First-principles data

With DFT (r2SCAN), we obtain for Mo3Se4 in R-3 (no spin) a ρ_calc of 6.45 g/cm3, an energy of cohesion of 4.46 eV/atom and a density of states at the Fermi level of 0.50 per eV per atom. As measured, Mo3Se4 (R-3) has a density of 6.8 g/cm³ (X-ray density from lattice parameters).
With DFT (r2SCAN), we obtain for Na11Pt2Au7 in No. 8 a net spin moment of 0.00 μB per atom.
With DFT (r2SCAN), we obtain for MgZr2H6 in No. 166 a net spin moment of 0.00 μB per atom.
Calculations on LiMnCrF6 in No. 15 with DFT (PBE) yield a maximum magnetic moment on an individual atom of 4.03 Bohr magnetons, a volume magnetization μ0M of 0.70 T and an energy change from FM to the most stable non-FM ordering of 14 meV per magnetic atom. Experiment gives LiMnCrF6 (phase not stated) a saturation moment per atom of 0.456 μB (4.2 K).
Calculations on nickel tellurite in No. 62 with r2SCAN+U yield a max. AM spin splitting of 0.12 eV, a mean altermagnetic band splitting of 0.029 eV and a stabilization energy of the best altermagnetic state over the best non-altermagnetic state of 3.0 meV per magnetic atom.
With r2SCAN+U, we obtain for Cu2MnCl4 in No. 82 a calculated minimum direct band gap of 2.96 eV.
With HSEsol, we obtain for Ba2SrWO6 in C2 an E_form of -2.59 eV/atom.
With hybrid DFT (HSE06), we obtain for NASICON-type sodium zirconium arsenate a calculated band gap of 5.98 eV.
Calculations on LiInGeSe4 in No. 82 with r2SCAN+rVV10 yield an E_form of -0.71 eV/atom.
Calculations on cubic K2PtBr6 in Fm-3m with r2SCAN+rVV10 yield an E_form of -1.14 eV/atom. Experiment gives it a formation enthalpy of -1021.3 kJ/mol (298 K).
With DFT (r2SCAN), we obtain for CrCoB in No. 62 a volume of 9.2 Å³/atom.
With DFT (r2SCAN), we obtain for Cs2ThO3 in C2/m a ρ_calc of 6.75 g/cm3, a decomposition energy ΔEd (compound minus competing phases) of -6 meV atom⁻¹ and an energy of cohesion of 5.33 eV/atom. Experiment gives Cs2ThO3 (cubic) a density of 6.349 g/cm³ (theoretical (X-ray) density).